BaCuGa2 (Cmcm)
functional: DFT (PBEsol)
lowest zone-center optical phonon frequency (negative if imaginary): 56.05 cm^-1